DFT results

Si-I, Ge–Co complex (Ge_Si–Co_i), charge +1, spin 1, about C2v symmetry, nucleus: Si with 4 Si at 2.36 to 2.39 Å and 1 Co at 2.73 Å, 2.73 Å from the atom with the most spin | HSE06 hybrid DFT (remark: the isotropic part lacks core polarization) | Si-29 contact hyperfine constant -7.19 MHz | axial spin-dipolar term b of the ²⁹Si A-tensor (A∥ = a_iso + 2b) 0.67 MHz